{"formula": "HfSnTe₄", "sg": "P3̄m1, trigonal", "case": "2 GPa", "xc": "HSE06+D3(BJ)", "N(E) within ~0.4 eV of EF [states/eV per atom]": 0.197}
{"formula": "BeP₂", "sg": "P2₁/c, monoclinic", "case": "(010) in-plane biaxial strain of +0.5%", "xc": "PBEsol", "remark": "doubtful", "average electron effective mass [m_e]": 0.46}
{"formula": "La₃CuZrS₇", "sg": "P6₃, hexagonal", "case": "(101̄0) in-plane biaxial strain of +2.4%", "xc": "HSE06", "average electron effective mass [m_e]": 0.92}
{"formula": "CrPtF₆", "sg": "P3̄1c, trigonal", "case": "at the lattice parameters of CoPtF₆", "xc": "r2SCAN", "net magnetic moment μ [Bohr magnetons per atom]": 0.50}